Simulation summary

single Cu adatom at a close-packed step on the Ir(100) surface / transition-state theory on RPBE with r²SCAN+rVV10's prefactor (remark: the same calculation in r2SCAN+rVV10 missed its lab check on barriers) / rate constant k(25 °C) per path for descent of the step by hopping: 0.89 s⁻¹ / rate constant k(100 °C) per path for descent of the step by hopping: 310 s⁻¹ / rate constant k(250 °C) per path for descent of the step by hopping: 240000 s⁻¹ / rate constant k(400 °C) per path for descent of the step by hopping: 9.7e+06 s⁻¹